Compound & Space group & System & Theory & Average DOS within approximately ±0.4 eV of the Fermi level [states/eV per atom] \\
\hline
WHfS2Te2 & P-3m1 & at 4.5 GPa & rev-vdW-DF2 & 0.414 \\